Formula & Symmetry & System & experiment & Method & Remark & Specific surface energy [J/m²] \\
\hline
TaHgS$_{2}$ & R$\bar{3}$m, rhombohedral & (11$\bar{2}$0)-oriented surface, 5.0 Å film & - & DFT-PBEsol & - & 0.71 \\
Ta2V & I4/mmm & (110) surface, 9.0 Å film & - & PET-MAD-S 1.6 (machine-learned potential) & - & 2.66 \\
Na$_{2}$Ag$_{3}$Cl$_{5}$ & C2/m, monoclinic & (010)-oriented surface, 5.9 Å film & - & PET-OMAD-S (machine-learned potential) & - & 0.34 \\
Cd3SeS2 & Cmc21 & (110) surface, 12.6 Å film & - & DFT (r2SCAN) & - & 0.38 \\
niobium carbide & F$\bar{4}$3m, cubic & (110)-oriented surface, 10.2 Å film & NbC (Fm-3m): mean surface energy = 2.35 J/m² & DFT (r2SCAN) & doubtful: it includes the strain energy of another functional's geometry & 2.13 \\
ordered Hg$_{0.5}$Zn$_{0.5}$Se$_{0.5}$Te$_{0.5}$ & P3m1, trigonal & (11$\bar{2}$0)-oriented surface, 8.5 Å film & - & DFT (r2SCAN) & - & 0.07 \\
PtPdSi & F$\bar{4}$3m, cubic & (110)-oriented surface, 10.1 Å film & - & DFT-PBEsol & doubtful: it includes the strain energy of another functional's geometry & 1.52 \\
Rh$_{3}$Si$_{2}$ & P$\bar{3}$m1, trigonal & (0001)-oriented surface, 10.1 Å film & - & MACE-MPA-0 (machine-learned potential) & - & 1.85 \\
hcp rhodium & - & (10$\bar{1}$1)-oriented surface, 10.4 Å film & - & DFT-PBE & - & 2.14 \\
rock-salt potassium chloride & - & (001)-oriented surface, 6.2 Å film & surface energy = 0.11 J/m² (single crystal, (001) face, 298 K, in air, cleavage) & DFT (LDA) & - & 0.19 \\
TiCoNiAl & P4mm, tetragonal & (110)-oriented surface, 4.1 Å film & - & DFT (r2SCAN) & doubtful: it includes the strain energy of another functional's geometry & 1.77 \\
BAlSb$_{2}$ & R3m, rhombohedral & (11$\bar{2}$0)-oriented surface, 8.1 Å film & - & MACE-MPA-0 (machine-learned potential) & - & 0.38 \\
ordered In$_{0.25}$Ga$_{0.5}$Sc$_{0.25}$N & P3m1, trigonal & (11$\bar{2}$0)-oriented surface, 5.0 Å film & - & DFT-PBEsol & - & 1.54 \\
cubic BAs & F-43m & (110) surface, 6.7 Å film & - & SevenNet-l3i5 (machine-learned potential) & - & 1.06 \\
ordered Mg$_{0.5}$Cd$_{0.25}$Zn$_{0.25}$O & Cm, monoclinic & (010)-oriented surface, 6.7 Å film & - & WC & doubtful: it includes the strain energy of another functional's geometry & 1.23 \\
MoGeSi & I4mm, tetragonal & (110)-oriented surface, 9.2 Å film & - & vdW-DF-C09 & doubtful: it includes the strain energy of another functional's geometry & 2.38 \\
LaRh$_{2}$B$_{2}$C & I4/mmm, tetragonal & (100)-oriented surface, 7.7 Å film & - & DFT-PBEsol & - & 2.02 \\
bismuth selenochloride & Pnma, orthorhombic & (001)-oriented surface, 11.7 Å film & - & DFT (LDA) & doubtful: it includes the strain energy of another functional's geometry & 0.13 \\
wurtzite boron nitride & - & (10$\bar{1}$0)-oriented surface, 11.0 Å film & - & revPBE & doubtful: it includes the strain energy of another functional's geometry & 1.78 \\
titanium aluminide & P4/nmm, tetragonal & (100)-oriented surface, 8.4 Å film & - & DFT (r2SCAN) & - & 1.60 \\
AuIn$_{2}$ & Fm$\bar{3}$m, cubic & (110)-oriented surface, 9.2 Å film & - & DFT-PBE & doubtful: it includes the strain energy of another functional's geometry & 0.52 \\
TaRe$_{2}$ & I4/mmm, tetragonal & (110)-oriented surface, 11.1 Å film & - & PET-MAD-S 1.6 (machine-learned potential) & - & 2.84 \\
ordered InAs$_{0.6}$Sb$_{0.4}$ & R3m, rhombohedral & (11$\bar{2}$0)-oriented surface, 6.6 Å film & - & MACE-MPA-0+D3(BJ) (machine-learned potential) & - & 0.61 \\
HfTa4C5 & C2/m & (100) surface, 9.1 Å film & - & DFT-PBEsol & - & 3.96 \\
rock-salt cadmium oxide & - & (001)-oriented surface, 16.3 Å film & CdO (Fm-3m): mean surface energy = 0.5 J/m² (rough surface enthalpy from heat of dissolution of powder, heat of solution calorimetry) & PW91 & doubtful: it includes the strain energy of another functional's geometry & 0.56 \\
Ga$_{2}$AlAs$_{2}$Sb & I$\bar{4}$m2, tetragonal & (100)-oriented surface, 6.3 Å film & - & MACE-MPA-0 (machine-learned potential) & - & 0.52 \\
CoSbO$_{4}$ & Imma, orthorhombic & (110)-oriented surface, 4.2 Å film & - & DFT-PBEsol & - & 1.04 \\
NbMoN$_{2}$ & P$\bar{6}$m2, hexagonal & (11$\bar{2}$0)-oriented surface, 4.4 Å film & - & PET-OMAD-S (machine-learned potential) & - & 2.00 \\
Mg$_{2}$SO & P4/mmm, tetragonal & (110)-oriented surface, 14.6 Å film & - & MACE-MPA-0 (machine-learned potential) & - & -0.25 \\
In$_{2}$GaPAs$_{2}$ & Imm2, orthorhombic & (010)-oriented surface, 8.3 Å film & - & MACE-MPA-0 (machine-learned potential) & - & 0.50 \\
rock-salt TiN & Fm-3m & (001) surface, 12.7 Å film & - & DFT-PBE & - & 1.22 \\
ScTaGaAl & Pmm2, orthorhombic & (110)-oriented surface, 4.7 Å film & - & MACE-MPA-0 (machine-learned potential) & - & 1.36 \\